With r²SCAN, we obtain for H in an interstitial position paired with Si substituting for Ga (Hᵢ–Si_Ga) in gallium arsenide (charge 0, C3v symmetry, atom: the defect's Si, with 1 H and 4 As as neighbours) a largest eigenvalue of the on-site force-constant matrix (all other atoms held fixed) of 14.2 eV/Å², an on-site force constant along the intermediate principal axis (all other atoms fixed) of 14.1 eV/Å² and a smallest eigenvalue of the on-site force-constant matrix with all other atoms held fixed of 14.1 eV/Å².